Q: What does PBEsol give for B at the C position (BC) (site 2 of 4) in ZrTa2C3 (space group P-3m1) (1 in 18)?
A: The mean density of states in a window of roughly ±0.4 eV centred on EF is 0.274 states/eV per atom.

Task: estimate the PBEsol result for a (11-20)-oriented surface of hcp yttrium (10.8 Å film).
Answer: mean density of states in a window of roughly ±0.2 eV centred on EF 1.939 states/eV per atom